Computed values

The etch step (*Si)SiBr3 + Br(g) → *Si• + SiBr4(g) (Br• breaking the last Si-Si back bond; once the site has reacted with 2 HBr) on Si(111) with one H bonded to every outermost Si atom (1.15 nm² cell) was studied in rev-vdW-DF2//r²SCAN+rVV10 (remark: r2SCAN+rVV10 missed its lab check on barriers; semilocal DFT tends to lower or remove radicals' barriers; the path was followed in a higher electronic state; without the halogen atom's spin-orbit coupling), where its TS energy relative to separated reactants equals 0.02 eV. Within PBE0-D3(BJ) on r²SCAN+rVV10 geometries, the reaction Si-O + HCl → Si-Cl + H-O of one molecule with one Si-O bond in densified amorphous SiO₂ network (at one 1.63 Å bond picked as typical, with the attacked Si bonded to 4 O, and the leaving O to 2 Si at an angle of 124° to the bond) (remark: barely checked against measurements; the glass is a bond-switching model; probably about 0.2 eV too low, to judge by coupled cluster on molecules; the attacked bond doesn't fully break) is found to have a saddle-point energy (isolated molecule + pristine glass taken as zero) of 2.33 eV and an activation energy relative to the molecule's lowest-energy state next to the bond of 0.94 eV. Within PBE0-D3(BJ) on r²SCAN+rVV10 geometries, the reaction Hf-O + HBr → Hf-Br + H-O of one molecule with one Hf-O bond in amorphous Hf2Si2O5N2 (at one 2.02 Å bond picked for a low transition state, with the attacked Hf bonded to 3 O and 2 N, and the leaving O to 1 Si and 1 Hf at an angle of 104° to the bond) (remark: barely checked against measurements; a learned potential made the glass; probably about 0.2 eV too low, to judge by coupled cluster on molecules; the search is unsure in glasses with a metal; the attacked bond doesn't fully break) is found to have a saddle-point energy (isolated molecule + pristine glass taken as zero) of 0.48 eV and an activation energy relative to the molecule's lowest-energy state next to the bond of 0.14 eV. The reaction Si-Si + H2S → Si-SH + H-Si of one molecule with one Si-Si bond in hydrogenated amorphous silicon carbide (a-SiC:H, 42 at.% H, Si₄₀C₄₄H₆₀ cell) (at one 2.4 Å bond picked for a low transition state, with the attacked Si bonded to 3 C and 1 Si, and the leaving Si to 3 C and 1 Si at angles of 96°, 101° and 118° to the bond) was studied in r²SCAN+rVV10 (remark: barely checked against measurements; the glass is a bond-switching model; other bonds change too; probably about 0.2 eV too low, to judge by coupled cluster on molecules), where its saddle-point energy (isolated molecule + pristine glass taken as zero) equals 0.89 eV and its activation energy relative to the molecule's lowest-energy state next to the bond equals 1.18 eV. The reaction Si-O + CH3OH → Si-OCH3 + H-O of one molecule with one Si-O bond in CH₂-bridged OSG (SiCOH) with CH₂ at 25% of the bridging sites (modeled as Si₃₂C₁₆O₄₈H₃₂) (lowest found in a search over such bonds) was studied in rev-vdW-DF2 on r²SCAN+rVV10 geometries (remark: barely checked against measurements; the glass is a bond-switching model; probably about 0.2 eV too low, to judge by coupled cluster on molecules), where its saddle-point energy (isolated molecule + pristine glass taken as zero) equals 0.73 eV. The reaction Si-N + HCl → Si-Cl + H-N of one molecule with one Si-N bond in amorphous SiCN:H with a hydrogen content of 21 at.% (simulation cell Si₄₆N₃₂C₂₆H₂₈) (mean over 2 typical bonds) was studied in rev-vdW-DF2 on r²SCAN+rVV10 geometries (remark: barely checked against measurements; the glass is a bond-switching model; this glass's gap and easiest reactions may be those of defects; probably about 0.2 eV too low, to judge by coupled cluster on molecules; many such bonds gave no path; the molecule may have easier ways to react; at some sites the attacked bond doesn't fully break), where its saddle-point energy (isolated molecule + pristine glass taken as zero) equals 0.76 eV and its activation energy relative to the molecule's lowest-energy state next to the bond equals 0.51 eV. Within ωB97M-V//r²SCAN+rVV10 with a CCSD(T) cluster correction, the reaction SiH2(g) + Cl* → SiH2Cl* (insertion in a surface bond) at a surface Sn atom next to Ge on Cl-covered Ge(001)-2×1 (2.56 nm² cell) (remark: not checked against measurements; a lower path may exist; a structure isn't fully relaxed) is found to have a transition state energy with respect to the isolated reactants of -1.34 eV. The reaction Al-O + NH3 → Al-NH2 + H-O of one molecule with one Al-O bond in LaAlO₃ with an amorphous structure (lowest found in a search over such bonds) was studied in rev-vdW-DF2 on r²SCAN+rVV10 geometries (remark: barely checked against measurements; a learned potential made the glass; probably about 0.2 eV too low, to judge by coupled cluster on molecules; the search is unsure in glasses with a metal), where its saddle-point energy (isolated molecule + pristine glass taken as zero) equals 0.19 eV. The reaction Ge-Se + H2O → Ge-OH + H-Se of one molecule with one Ge-Se bond in GeSe with an amorphous structure (lowest found in a search over such bonds) was studied in r²SCAN on r²SCAN+rVV10 geometries (remark: barely checked against measurements; a learned potential made the glass; probably about 0.2 eV too low, to judge by coupled cluster on molecules), where its saddle-point energy (isolated molecule + pristine glass taken as zero) equals 0.64 eV. Within HSE06-D3(BJ)//r²SCAN+rVV10, the etch step (*Ge)2(*GeH)Ge(NH2) + HCl(g) → (*Ge)2GeCl(NH2) + *GeH2 (HCl breaking the Ge-Ge dimer bond) on (100) germanium with a 2×1 dimer reconstruction and every dimer atom singly H-terminated (1.28 nm² cell) (remark: r2SCAN+rVV10 missed its lab check on barriers; a higher saddle may lie on the way) is found to have a barrier height relative to the separated reactants of 0.90 eV and a back-reaction barrier of 1.61 eV. The reaction Ge-O + CH3OH → Ge-OCH3 + H-O of one molecule with one Ge-O bond in amorphous GeO2 (at one 1.75 Å bond picked for a low transition state, with the attacked Ge bonded to 4 O, and the leaving O to 2 Ge at an angle of 113° to the bond) was studied in r²SCAN on r²SCAN+rVV10 geometries (remark: barely checked against measurements; a learned potential made the glass; probably about 0.2 eV too low, to judge by coupled cluster on molecules; the attacked bond doesn't fully break), where its saddle-point energy (isolated molecule + pristine glass taken as zero) equals 0.05 eV and its activation energy relative to the molecule's lowest-energy state next to the bond equals 0.54 eV. The reaction Hf-O + CH3OH → Hf-OCH3 + H-O of one molecule with one Hf-O bond in HfSiO₄ with an amorphous structure (at one 2 Å bond picked for a low transition state, with the attacked Hf bonded to 6 O, and the leaving O to 1 Si and 1 Hf at an angle of 164° to the bond) was studied in r²SCAN on r²SCAN+rVV10 geometries (remark: barely checked against measurements; a learned potential made the glass; other bonds change too; probably about 0.2 eV too low, to judge by coupled cluster on molecules; the search is unsure in glasses with a metal), where its saddle-point energy (isolated molecule + pristine glass taken as zero) equals -0.22 eV. Within rev-vdW-DF2 on r²SCAN+rVV10 geometries, the reaction La-O + NH3 → La-NH2 + H-O of one molecule with one La-O bond in La₂Hf₂O₇ with an amorphous structure (at one 2.55 Å bond picked as typical, with the attacked La bonded to 8 O, and the leaving O to 1 Hf and 3 La at angles of 101°, 111° and 115° to the bond) (remark: barely checked against measurements; a learned potential made the glass; other bonds change too; probably about 0.2 eV too low, to judge by coupled cluster on molecules; the search is unsure in glasses with a metal; the attacked bond doesn't fully break; includes a lasting rearrangement of the glass; a higher saddle may lie on the way) is found to have a saddle-point energy (isolated molecule + pristine glass taken as zero) of 1.78 eV. The reaction Ge-Se + HCl → Ge-Cl + H-Se of one molecule with one Ge-Se bond in amorphous GeSe2 (at one 2.36 Å bond picked as typical, with the attacked Ge bonded to 4 Se, and the leaving Se to 2 Ge at an angle of 102° to the bond) was studied in r²SCAN+rVV10 (remark: barely checked against measurements; a learned potential made the glass; probably about 0.2 eV too low, to judge by coupled cluster on molecules), where its saddle-point energy (isolated molecule + pristine glass taken as zero) equals 1.09 eV and its activation energy relative to the molecule's lowest-energy state next to the bond equals 0.65 eV. Within r²SCAN on r²SCAN+rVV10 geometries, the reaction Si-O + H2S → Si-SH + H-O of one molecule with one Si-O bond in silicon oxycarbide (amorphous, 9 at% C, 0 at% H, model formula Si₄₂C₁₀O₆₄) (mean over 3 typical bonds) (remark: barely checked against measurements; the glass is a bond-switching model; probably about 0.2 eV too low, to judge by coupled cluster on molecules; at some sites a higher saddle may lie on the way) is found to have a saddle-point energy (isolated molecule + pristine glass taken as zero) of 2.77 eV and an activation energy relative to the molecule's lowest-energy state next to the bond of 2.94 eV. Within r²SCAN+rVV10, the reaction P=O + HCl → P(Cl)-OH of one molecule with one P=O bond in borophosphosilicate glass (BPSG) with 3 B and 2 P atoms per 14 Si atoms (Si₂₈B₆P₄O₇₅ cell) (at one 1.45 Å bond picked for a low transition state and for a low product, with the attacked P bonded to 4 O, and the double bond's O to 1 P) (remark: barely checked against measurements; the glass is a bond-switching model; probably about 0.2 eV too low, to judge by coupled cluster on molecules) is found to have a saddle-point energy (isolated molecule + pristine glass taken as zero) of 0.56 eV and an activation energy relative to the molecule's lowest-energy state next to the bond of 1.16 eV.